| crystal | case | theory | remark | lg(k/s⁻¹) for passage over the barrier from the adsorbed state at 100 °C | lg(k/s⁻¹) for passage over the barrier from the adsorbed state at 200 °C | lg(k/s⁻¹) for passage over the barrier from the adsorbed state at 300 °C | lg(k/s⁻¹) for passage over the barrier from the adsorbed state at 400 °C |
|---|---|---|---|---|---|---|---|
| hydroxylated α-Al₂O₃(0001) surface with 15.3 nm⁻² of bridging OH | reaction O-AlMeCl* + O → O-AlCl(CH2)* + OH (hydrogen abstraction by a radical; following O-H* + AlMe2Cl → O-AlMeCl* + CH4; the grafted Al is bonded to one O and two OH of the surface), 1.37 nm² surface cell | transition-state theory on rev-vdW-DF2//r2SCAN+rVV10 | not checked against measurements | 10.4 | 10.9 | 11.2 | 11.5 |